Crystal, Space group, Case, Method, Result
Ti3MnFe2, No. 123, "neutral antisite iron on the manganese sublattice, 24-atom cell, from the pure elements", MACE-MPA-0 (machine-learned potential), E_form -0.10 eV
Ta6AlGe, No. 200, "antimony substitutional on germanium, 1 in 4", HSE, DOS within ~0.4 eV of EF 0.838 states/eV per atom